[PET-OMat-S (machine-learned potential)] C40 niobium disilicide(0001) surface, 8.8 Å thick film: E_surf = 1.87 J/m2
[PBE+D3(BJ)] Hf4Se3Te5 in P3m1, trigonal, iodine substitutional on tellurium (site 1 of 5), substitution level 1/15: ΔE_sub = -0.46 eV
[PBEsol] Na2Li2ScNbN4 in Pm, monoclinic (remark: doubtful: the cell and its end members may not have kept one structure): energy relative to the composition-weighted average of Li4ScNbN4 and Na4ScNbN4 in their P2/m forms = 21.90 meV atom⁻¹
[SCAN] scheelite lanthanum niobate(0 0 1) surface, 11.5 Å thick film: ionisation energy = 7.18 eV